1. LaCN₂F (Cmcm), (110) facet, top layer F, then La: DFT-r2SCAN tensile surface stress averaged over directions 1.1 N/m
2. α-V₅As₃, (101) facet, top layer V, then As: DFT-r2SCAN tensile surface stress averaged over directions 0.9 N/m
3. Rh₄YSi₂ (Pnma), (001) facet, top layer Rh, then Si: DFT-r2SCAN tensile surface stress averaged over directions 1.8 N/m
4. alpha-ThSi2-type LaGe₂, (105) facet, top layer Ge, then La, Ge and Ge: DFT-r2SCAN tensile surface stress averaged over directions 1.3 N/m
5. Hg₃MgTe₄ (P4̄3m), (100) facet, top layer a half layer of Hg, then 2 Te: r²SCAN+rVV10 tensile surface stress averaged over directions 0.3 N/m
6. In₂Ba₄Te₂S₅ (P4/mbm), (100) facet, top layer Te, then BaS₂: r²SCAN+rVV10 tensile surface stress averaged over directions 0.5 N/m
7. AgCu₇ (Cmmm), (110) facet, top layer a half layer of Ag, then Cu: DFT-r2SCAN tensile surface stress averaged over directions 1.8 N/m
8. ReEr₂B₆ (Pbam), (100) facet, top layer B, then a half layer of B and Er: DFT-r2SCAN tensile surface stress averaged over directions 1.3 N/m